Calculated properties

1. tetragonal P42/nmc phase of Hf0.75Zr0.25O2 with 1.56% of the O sublattice left vacant without charge compensation, stress-free, one quasi-random Hf24Zr8O63 cell: r2SCAN+rVV10 volume per cation site 33.04 Å3